When the reaction MoCl5 → MoCl4* + Cl* at a full inhibitor layer of butanethiol (bound by BuSH → C4H9S* + ½ H2; 5.9 per nm²) on bare Cu(100) surface (1.01 nm² cell, gas at 10 Pa) is calculated with transition-state theory on rev-vdW-DF2//r2SCAN+rVV10 (remark: not checked against measurements; a product has no bond to the surface, and might desorb; an unconfirmed saddle; each molecule is taken to wait as the bound ion; the adsorbed precursor is ionized, so this holds only at about one per cell; the product can fall back, so it assumes a further step that takes 1 s; with estimated vibrations), the base-10 logarithm of the per-site net rate in s⁻¹ at 250 °C, assuming no competing reactions is -12.1, the base-10 logarithm of the per-site net rate in s⁻¹ at 400 °C, assuming no competing reactions is -11.1 and the base-10 logarithm of the per-site net rate in s⁻¹ at 550 °C, assuming no competing reactions is -11.4.